When an In atom (with a share of the trapped electrons; neighbours O at 2.07, 2.13, 2.20 and 2.22 Å; nearest metal Ga at 2.99 Å; 1.97 Å from the defect) at an O vacancy (charge 0; the missing O was bonded to 3 In; nearest metals In at 1.8 Å, In at 2.0 Å, In at 2.0 Å, Ga at 3.2 Å and In at 3.6 Å) in amorphous In-Ga mixed oxide with a molar In-to-Ga ratio of 1:1 is calculated with r2SCAN meta-GGA (remark: a learned potential made the glass), the gain of s electrons in the atom's sphere (relative to the same atom without the defect) is 0.05.
When the cleavage of the Ge–Si bond by HF in water for the GeH(GeH3)2-SiH3 cluster model of SiGe (3 additional explicit water molecules, 1 M etchant, direct pathway without adduct formation) is calculated with PBE0-D3(BJ)/SMD//B3LYP-D4 (remark: this method missed its lab check), the Gibbs energy of the reactant complex relative to the separated reactants (25 °C) is 25.8 kJ/mol, the Gibbs energy of the transition state relative to the separated reactants (Ge-F forms, Ge-Si breaks and H transfer, 25 °C) is 196.9 kJ/mol and the Gibbs energy of the product complex relative to the separated reactants (25 °C) is 42.7 kJ/mol.